Computed values

Formula	Symmetry	Case	Functional	Remark	Surface energy [J m⁻²]
TaMo2CN2	P-6m2, hexagonal	(11-20) surface, 5.8-Å-thick slab	optB88-vdW	doubtful: it includes the strain energy of another functional's geometry	3.11
AuAg3In8	Pm-3m, cubic	(111) surface, 7.6-Å-thick slab	r²SCAN+SOC	doubtful: it includes the strain energy of another functional's geometry	0.59